DFT results

compound; system; theory; remark; shortest bond from adsorbate O to surface Au [Å]; largest change in O-O bond length on adsorption [Å]
O3 adsorbed on bare Au(111); coverage 0.86 per nm², intact; r2SCAN+rVV10; the real surface's reconstruction is left out; 2.19; 0.132